According to r²SCAN, a (110) slab of Zn16AsS15 (#217) has a surface formation energy of 0.5 J m-2. At the the study of a defect in HSE06 (on r²SCAN's structures) level, W on Ga's site in beta-Ga2O3 (C2/m) shows a HSE06 donor charge transition level below the conduction band minimum of 0.32 eV and a distance of the deepest charge transition level from the closer band edge, calculated with HSE06 of 1.68 eV. According to r²SCAN, the (111) surface of LaMg2Si2 (P4/mmm) has a work function Φ of 3.8 eV. At the r²SCAN level, a (211) slab of Zn16OS15 (#217) (remark: may be polar) shows a surface formation energy of 0.9 J m-2.